Simulation summary

orthorhombic Cd4SSe2Te (Pmm2, No. 25), +2% uniaxial strain along [010]
functional: DFT-PBEsol
average volume per atom: 29 Å^3/atom

trigonal AuCuSn2 (P-3m1, No. 164), +1.5% uniaxial strain along [1-100]
functional: revPBE+D3(BJ)
average volume per atom: 20 Å^3/atom

rhombohedral Ga2Al2SbAs3 (R3m, No. 160), +4.5% biaxial strain in the (11-20) plane
functional: DFT-PBEsol
average volume per atom: 26 Å^3/atom

rhombohedral InAlSb2 (R3m, No. 160)
functional: DFT-r2SCAN
average volume per atom: 32 Å^3/atom